Calculations on Cu$_2$TaZn (space group P4mm) with r²SCAN yield an interband ε2 (0.5 eV) of 65, an interband ε2 (0.75 eV) of 47, an interband ε2 (1 eV) of 28, an interband ε2 (1.25 eV) of 21, an interband ε2 (1.5 eV) of 19 and an interband ε2 (2 eV) of 9.6. With r²SCAN, we obtain for B$_4$Fe$_5$Y$_2$ (space group Fmmm) an interband ε2 (3 eV) of 13 and an interband ε2 (5 eV) of 8.6. With r²SCAN, we obtain for Al$_9$Sc$_2$Zn (space group P4/mmm) an interband ε2 (3 eV) of 19 and an interband ε2 (5 eV) of 6.1. With r²SCAN, we obtain for Al$_2$PdPt (space group P2$_1$) an interband ε2 (0.5 eV) of 11, an interband ε2 (0.75 eV) of 20, an interband ε2 (1 eV) of 30, an interband ε2 (1.25 eV) of 43, an interband ε2 (1.5 eV) of 33 and an interband ε2 (2 eV) of 17.